Crystal; Space group; Functional; Remark; Result
AlPd₃; #140; PET-OMat-S (machine-learned potential); -; "G_Hill 45.02 GPa; E_VRH 123.2 GPa; elastic modulus C11 250.8 GPa; elastic modulus C12 86.57 GPa; elastic modulus C13 128.1 GPa; elastic modulus C33 220.4 GPa"
Ag₂InZr; #225; PET-OMAD-S (machine-learned potential); -; "G_Hill 26.71 GPa; E_VRH 74.03 GPa; elastic modulus C11 117.4 GPa; elastic modulus C12 103.2 GPa; elastic modulus C44 59.30 GPa; Hill-averaged Poisson ratio 0.386"
AgAlLiScSe₄; #82; vdW-DF-cx; -; "G_Hill 8.93 GPa; E_VRH 25.03 GPa; elastic modulus C11 50.44 GPa; elastic modulus C12 40.70 GPa; elastic modulus C13 37.54 GPa; elastic modulus C33 47.21 GPa"
CoFe₅Mn₂; #160; MEAM (force field); -; "G_Hill 46.26 GPa; E_VRH 127.2 GPa; elastic modulus C11 253.4 GPa; elastic modulus C12 133.8 GPa; elastic modulus C13 116.6 GPa; elastic modulus C33 275.9 GPa"
CrCs₂I₆In; #225; DFT (PBEsol); not the ground state; "G_Hill 8.54 GPa; E_VRH 22.09 GPa; elastic modulus C11 40.73 GPa; elastic modulus C12 6.45 GPa; elastic modulus C44 5.14 GPa; maximum local spin moment 3.076 μ_B"
AgCo₂; #164; MACE-MPA-0 (machine-learned potential); -; "G_Hill 56.22 GPa; E_VRH 150.2 GPa; elastic modulus C11 254.3 GPa; elastic modulus C12 131.0 GPa; elastic modulus C13 84.43 GPa; elastic modulus C33 267.7 GPa"
CdKRbSi; #38; DFT (PBEsol); -; "G_Hill 8.66 GPa; E_VRH 22.20 GPa; highest zone-center phonon frequency of the computed cell 301.1 cm⁻¹; Hill-averaged Poisson ratio 0.282; speed of sound (longitudinal, polycrystalline) 2.959 km s⁻¹; polycrystalline transverse sound velocity 1.631 km s⁻¹"
CaMgAl; P-62m; MACE-MPA-0 (machine-learned potential); doubtful: it relaxed to a cell whose proportions differ from the given one's by over 8%; "G_Hill 21.58 GPa; E_VRH 53.67 GPa; elastic modulus C11 57.62 GPa; elastic modulus C12 15.55 GPa; elastic modulus C13 29.85 GPa; elastic modulus C33 48.85 GPa"
Al₅AsInN₅; #8; MACE-MPA-0 (machine-learned potential); -; "G_Hill 71.79 GPa; E_VRH 186.4 GPa; highest zone-center phonon frequency of the computed cell 726.8 cm⁻¹; ΔH_mix relative to In₆N₅As (P31m) and Al₆N₅As (P31m) 34.15 meV/atom; Hill-averaged Poisson ratio 0.298; empirical Vickers hardness estimate 10.84 GPa"
Ta3C2N; Ama2; PET-MAD-S 1.6 (machine-learned potential); -; "G_Hill 147.6 GPa; E_VRH 378.0 GPa; highest zone-center phonon frequency of the computed cell 763.6 cm⁻¹; ΔH_mix relative to TaN (P6̄2m) and TaC (P6̄2m) -27.21 meV/atom; Hill-averaged Poisson ratio 0.280; speed of sound (longitudinal, polycrystalline) 5.995 km s⁻¹"
Cu₄PtTa; #216; DFT (PBEsol); -; "G_Hill 99.84 GPa; E_VRH 260.6 GPa; elastic modulus C11 353.5 GPa; elastic modulus C12 157.8 GPa; elastic modulus C44 101.2 GPa; Hill-averaged Poisson ratio 0.305"
silver aluminum telluride (AgAlTe₂); #115; r2SCAN meta-GGA; -; "G_Hill 16.95 GPa; E_VRH 45.48 GPa; elastic modulus C11 78.50 GPa; elastic modulus C12 25.24 GPa; elastic modulus C13 39.79 GPa; elastic modulus C33 65.21 GPa"
CdCl₄K₂; #12; MACE-MPA-0 (machine-learned potential); -; "G_Hill 7.20 GPa; E_VRH 18.49 GPa; Hill-averaged Poisson ratio 0.285; speed of sound (longitudinal, polycrystalline) 2.955 km s⁻¹; polycrystalline transverse sound velocity 1.621 km s⁻¹; elastic-constant Debye temperature TD 175.5 K"
C₄Nb₃Ta; #221; PET-OMAD-S (machine-learned potential); -; "G_Hill 137.8 GPa; E_VRH 354.8 GPa; highest zone-center phonon frequency of the computed cell 590.1 cm⁻¹; ΔH_mix relative to NbC (Fm3̄m) and TaC (Fm3̄m) -3.334 meV/atom; Hill-averaged Poisson ratio 0.287; speed of sound (longitudinal, polycrystalline) 6.944 km s⁻¹"
Al₂Ga₃N₂P₃; #119; MACE-MPA-0 (machine-learned potential); -; "G_Hill 44.04 GPa; E_VRH 115.5 GPa; elastic modulus C11 162.5 GPa; elastic modulus C12 54.77 GPa; elastic modulus C13 86.72 GPa; elastic modulus C33 136.9 GPa"
Lu₃S₄Te₂Y; #5; DFT (PBEsol); doubtful: it relaxed to a cell whose proportions differ from the given one's by over 8%; "G_Hill 26.64 GPa; E_VRH 67.86 GPa; highest zone-center phonon frequency of the computed cell 326.8 cm⁻¹; ΔH_mix relative to Lu₂S₂Te (Immm) and Y₂S₂Te (Immm) 1.041 meV/atom; Hill-averaged Poisson ratio 0.274; speed of sound (longitudinal, polycrystalline) 3.782 km s⁻¹"
Hf₂Rh₃Ti; #123; PET-MAD-S 1.6 (machine-learned potential); -; "G_Hill 30.41 GPa; E_VRH 85.89 GPa; elastic modulus C11 176.7 GPa; elastic modulus C12 148.1 GPa; elastic modulus C13 151.0 GPa; elastic modulus C33 229.3 GPa"
rock-salt CaSe; Fm-3m; DFT (PBEsol); -; "G_Hill 34.70 GPa; E_VRH 85.19 GPa; elastic modulus C11 118.6 GPa; elastic modulus C12 18.85 GPa; elastic modulus C44 27.12 GPa; Hill-averaged Poisson ratio 0.228"
Co₃Fe₅NiPd; #8; MACE-MPA-0 (machine-learned potential); -; "G_Hill 63.80 GPa; E_VRH 171.9 GPa; highest zone-center phonon frequency of the computed cell 273.3 cm⁻¹; Hill-averaged Poisson ratio 0.347; speed of sound (longitudinal, polycrystalline) 5.676 km s⁻¹; polycrystalline transverse sound velocity 2.745 km s⁻¹"
Pb3Sn2S2Te3; Cm; PET-OMAD-S (machine-learned potential); -; "G_Hill 22.30 GPa; E_VRH 57.68 GPa; Hill-averaged Poisson ratio 0.293; speed of sound (longitudinal, polycrystalline) 3.209 km s⁻¹; polycrystalline transverse sound velocity 1.735 km s⁻¹; elastic-constant Debye temperature TD 187.1 K"
AuCu₄; #71; EAM (force field); -; "G_Hill 52.03 GPa; E_VRH 142.8 GPa; Hill-averaged Poisson ratio 0.373; speed of sound (longitudinal, polycrystalline) 4.648 km s⁻¹; polycrystalline transverse sound velocity 2.095 km s⁻¹; elastic-constant Debye temperature TD 301.9 K"
CdCu₃MgSi; #186; MACE-MPA-0 (machine-learned potential); -; "G_Hill 48.15 GPa; E_VRH 123.8 GPa; highest zone-center phonon frequency of the computed cell 348.0 cm⁻¹; ΔH_mix relative to Mg₂Cu₃Si (P63/mmc) and Cd₂Cu₃Si (P63/mmc) -17.84 meV/atom; Hill-averaged Poisson ratio 0.285; speed of sound (longitudinal, polycrystalline) 4.895 km s⁻¹"
AgCu₃; #166; PET-OMat-S (machine-learned potential); -; "G_Hill 34.20 GPa; E_VRH 93.83 GPa; elastic modulus C11 186.1 GPa; elastic modulus C12 102.5 GPa; elastic modulus C13 82.54 GPa; elastic modulus C33 192.7 GPa"
AsFePtSbZr₂; #9; MACE-MPA-0 (machine-learned potential); -; "G_Hill 54.79 GPa; E_VRH 146.6 GPa; highest zone-center phonon frequency of the computed cell 251.6 cm⁻¹; ΔH_mix relative to Zr₂FePtSb₂ (I4̄2d) and Zr₂FePtAs₂ (I4̄2d) 13.47 meV/atom; Hill-averaged Poisson ratio 0.337; speed of sound (longitudinal, polycrystalline) 4.950 km s⁻¹"